Computed values

half-Heusler ScPdBi (No. 216), n-type carriers by r²SCAN + spin-orbit coupling (remark: The undoped crystal's own electrons and holes change the coefficient by 10 μV/K or more up to 10¹⁹ per cm³ at 300 K, up to 10²⁰ at 600 K and up to 10²⁰ at 900 K, and the second set's often at heavier doping and lower temperature too. Those values, of which some even have their sign reversed, hang on the gap, and on giving electrons and holes the same relaxation time. HSE06 gives these bands a gap of 0.24 eV) => 300 K Seebeck coefficient when doped to 1e+18 carriers per cubic centimeter -21 uV/K, 300 K Seebeck coefficient when doped to 1e+19 carriers per cubic centimeter -367 uV/K, 300 K Seebeck coefficient when doped to 1e+20 carriers per cubic centimeter -232 uV/K, 300 K Seebeck coefficient when doped to 1e+21 carriers per cubic centimeter -69 uV/K
LiTaO2 (No. 194), p-type carriers by r²SCAN + spin-orbit coupling => peak τ-scaled power factor σS²/τ at 300 K 3.9 ×10¹⁰ W/(m K² s), peak τ-scaled power factor σS²/τ at 600 K 13 ×10¹⁰ W/(m K² s), peak τ-scaled power factor σS²/τ at 900 K 30 ×10¹⁰ W/(m K² s)
SnSbAsSe (No. 160) by HSE06 => optical permittivity ε_opt 7.61, refractive index n 2.76, optical birefringence 0.933, sub-bandgap reflectance 0.219, optical polarizability 23.3 Å³ per formula unit
Sr2CaSe3 (No. 164), 300 K by r²SCAN+rVV10 => κ_L along a in a single 100 nm grain 6.4 W/(m·K), lattice thermal conductivity along the b axis within a single 100 nm grain 6.4 W/(m·K), lattice contribution to the thermal conductivity along c within one grain of size 100 nm 5.8 W/(m·K)